[r2SCAN with a full core hole] amorphous InGaZnO4, O atom (of a hydroxyl; neighbours Zn at 2.03 Å (which has 4 O), Zn at 2.07 Å (5 O), In at 2.35 Å (6 O); H at 0.970 Å; 0.97 Å from the defect) at interstitial H (charge +1; as a hydroxyl; nearest metals In at 2.5 Å, Zn at 2.5 Å, Zn at 2.5 Å, Ga at 2.8 Å and Zn at 3.1 Å), 1 eV broadening, energy scale calibrated to ZnO's measured peak (remark: not checked against measurements; a learned potential made the glass): O K-edge XAS peak cross-section (1st of 2 peaks) = 1.57 Mb, oxygen K-edge photoabsorption cross section at peak 2 of 2 = 0.80 Mb